| crystal | symmetry | system | method | result |
|---|---|---|---|---|
| HgZnSeTe | Pmn21 | uniaxial strain ∥ [100]: -0.5% | r2SCAN | distance from mercury to the furthest atom in its first coordination sphere 2.811 Å; mean strain normal to the load axis 0.158 % |
| HgGeTe | C2/m | pressure: 0.5 GPa | PBEsol | distance from mercury to the furthest atom in its first coordination sphere 3.370 Å; volumetric strain -1.730 % |
| CdHgSeTe | Pmm2 | +3% isotropic strain within the (010) plane | r2SCAN | distance from mercury to the furthest atom in its first coordination sphere 2.842 Å; strain perpendicular to the (010) plane -2.611 % |
| MgHgTe2 | Pmn21 | uniaxial strain ∥ [010]: -1.5% | HSE06 | distance from mercury to the furthest atom in its first coordination sphere 2.846 Å; mean strain normal to the load axis 0.477 % |
| Hg6ZnCd5Se4Te8 | Fmm2 | - | r2SCAN | distance from mercury to the furthest atom in its first coordination sphere 2.837 Å |
| Hg5STe4 | Imm2 | +2% biaxial strain in the (010) plane | r2SCAN | distance from mercury to the furthest atom in its first coordination sphere 2.883 Å; strain perpendicular to the (010) plane -1.718 % |
| Cd5HgS3Te3 | Cm | +1.6% isotropic strain within the (001) plane | HSE06 | distance from mercury to the furthest atom in its first coordination sphere 2.788 Å; strain perpendicular to the (001) plane -1.802 % |
| Cd5HgS3TeSe2 | Cm | -2.4% isotropic strain within the (001) plane | HSE06 | distance from mercury to the furthest atom in its first coordination sphere 2.642 Å; strain perpendicular to the (001) plane 2.717 % |
| Cu2HgSnSTe3 | Cm | uniaxial strain ∥ [010]: +2% | r2SCAN | distance from mercury to the furthest atom in its first coordination sphere 2.842 Å; mean strain normal to the load axis -0.608 % |
| C16H10HgN4O2 | P-1 | - | r²SCAN+D3(BJ) | distance from mercury to the furthest atom in its first coordination sphere 2.054 Å |
| AgAu3Hg4S4 | P-1 | - | HSE06 | distance from mercury to the furthest atom in its first coordination sphere 2.623 Å |
| CdHg7Te8 | C2/m | pressure: 2 GPa | PBEsol | distance from mercury to the furthest atom in its first coordination sphere 3.005 Å; volumetric strain -3.083 % |
| Hg2SO4 | P2/c | -1.2% biaxial strain in the (001) plane | r²SCAN+D3(BJ) | distance from mercury to the furthest atom in its first coordination sphere 2.200 Å; strain perpendicular to the (001) plane 1.549 % |
| Ag2HgSnSe4 | Pmn21 | +2% uniaxial strain along [001] | r2SCAN | distance from mercury to the furthest atom in its first coordination sphere 2.733 Å; mean strain normal to the load axis -0.719 % |
| Hg3Bi2S2Cl8 | C2/m | +1.6% isotropic strain within the (100) plane | r²SCAN+D3(BJ) | distance from mercury to the furthest atom in its first coordination sphere 2.420 Å; strain perpendicular to the (100) plane -1.309 % |
| Cu2HgGeSeTe3 | Cm | +1.2% isotropic strain within the (001) plane | r2SCAN | distance from mercury to the furthest atom in its first coordination sphere 2.863 Å; strain perpendicular to the (001) plane -1.556 % |
| NaHgSe | C2/m | uniaxial strain ∥ [001]: -1% | PBEsol | distance from mercury to the furthest atom in its first coordination sphere 2.611 Å; mean strain normal to the load axis 0.283 % |
| HgSb2SeSCl2 | Cm | +2% isotropic strain within the (100) plane | HSE06 | distance from mercury to the furthest atom in its first coordination sphere 4.001 Å |
| Cd2Hg3S2Te3 | Imm2 | at 6 GPa | r2SCAN | distance from mercury to the furthest atom in its first coordination sphere 3.046 Å; volumetric strain -8.512 % |
| HgCN2 | P21/c | -0.5% isotropic strain within the (001) plane | r²SCAN+rVV10 | distance from mercury to the furthest atom in its first coordination sphere 2.115 Å |
| MgCdHg2Se4 | P-1 | -2.4% isotropic strain within the (010) plane | r2SCAN | distance from mercury to the furthest atom in its first coordination sphere 2.502 Å; strain perpendicular to the (010) plane 1.879 % |
| C12H10Cl2HgN2O4 | P-1 | -4.5% isotropic strain within the (001) plane | HSE06+D3 | distance from mercury to the furthest atom in its first coordination sphere 2.919 Å |
| Hg3Cu7 | C2/m | uniaxial strain ∥ [001]: +3% | r2SCAN | distance from mercury to the furthest atom in its first coordination sphere 2.946 Å; mean strain normal to the load axis -1.185 % |